Rb2PdSe2 [Immm, orthorhombic]; r2SCAN+rVV10; specific heat cv at 298 K: 0.278 kJ/(kg K)
NaBrO3 (sodium bromate) [P2_13, cubic], CB electrons; HSE06 with spin–orbit coupling; maximum PF/τ at room temperature: 16 ×10¹⁰ W/(m K² s); maximum PF/τ at 600 K: 17 ×10¹⁰ W/(m K² s); maximum PF/τ at 900 K: 18 ×10¹⁰ W/(m K² s)
NaCrF4 [P2_1/c, monoclinic], at T = 300 K; r2SCAN+U; frequency below which phonons contribute 50% of κL: 60 cm^-1; frequency below which phonons contribute 90% of κL: 388 cm^-1
MgVF4 [Cmmm, orthorhombic], at T = 600 K; r2SCAN+U; median mean free path Λ of thermal energy carriers: 7.0 nm; median vg (heat carriers): 3.3 km s⁻¹; median relaxation time τ of the heat carriers: 2.1 ps
SrGaSn [P6_3/mmc, hexagonal]; HSE06 with spin–orbit coupling; S_undoped(300 K) with DOS scattering: 26 μV K⁻¹; S_undoped(600 K) with DOS scattering: 31 μV K⁻¹; S_undoped(900 K) with DOS scattering: 26 μV K⁻¹
Lu2O2(O2) [C2/m], at 300 K; r²SCAN; frequency ω at which the normalized cumulative κL of 100 nm grains reaches 50%: 100 cm^-1; frequency ω at which the normalized cumulative κL of 100 nm grains reaches 90%: 182 cm^-1
HfZrO4 (HZO) [P2_1, monoclinic]; r²SCAN; u_rms(Hf) along a at 298 K: 0.053 Å; u_rms(Hf) along b at 298 K: 0.054 Å; √⟨u_c²⟩ of Hf at 298 K: 0.052 Å; u_rms(Zr) along a at 298 K: 0.054 Å; u_rms(Zr) along b at 298 K: 0.055 Å; √⟨u_c²⟩ of Zr at 298 K: 0.054 Å
KMnSb [P4/nmm, tetragonal]; r2SCAN+rVV10 and HSE06; εs: 10.0